## Zn3In (R-3m)
r²SCAN results
cell volume per atom: 18 Å3/atom

## SrMg₅ (#191)
GGA-PBEsol results
lowest zone-centre optic mode frequency (negative when imaginary): 52.55 cm^-1